Q: What does v2-sregTM give for a thin film exposing the (10-10) face of Pd2ScSn (thickness ≈ 12 Å, indices referred to the ordered cell)?
A: The near-Fermi-level density of states (DOS, window half-width ≈ 0.2 eV) is 0.522 states/eV per atom.